| crystal | space group | system | theory | result |
|---|---|---|---|---|
| orthorhombic GeSi5C2 | Pmm2 | - | r2SCAN+SOC | average volume per atom 14.9 Å3/atom |
| tetragonal Ag2GaAlO4 | I-4 | - | SevenNet-0 (machine-learned potential) | average volume per atom 13.6 Å3/atom |
| cubic HfCuSn | F-43m | at the lattice parameters of HfIrSn | r²SCAN | intrinsic resistivity at 300 K 33.5 μΩ cm |
| tetragonal MoNiSi2 | P4/nmm | at the lattice parameters of TiNiSi2 | PBEsol | calculated band gap 0.00 eV |